Task: estimate the DFT (PBEsol) result for a sheet of InSbTe$_3$ (biaxially strained in plane by +2%).
Answer: average nearest-neighbor distance 2.977 Å, separation of the outermost nuclei along the surface normal 6.910 Å, shortest Sb nearest-neighbour distance 2.991 Å and first-shell Sb bond distance (max.) 3.141 Å